First-principles data

Formula  Space group  System  Functional  Work function [eV]
Ti₂NbRu₃  -  slab model of the (110) surface, ≈9-Å-thick layer, film plane {110} in the underlying cubic frame  vdW-DF3-opt1  4.71
tetragonal Zr₂PdH₂(100) slab  I4/mmm  7.9-Å-thick slab  r2SCAN+D3(BJ)-ATM  3.85
Mg2YPd  Cmcm  (001) surface, 16.5 Å film  hybrid DFT (HSE06)  3.27
monoclinic TiTa₂Nb₂(110) slab  C2/m  4.3-Å-thick slab  DFT-PBEsol  4.20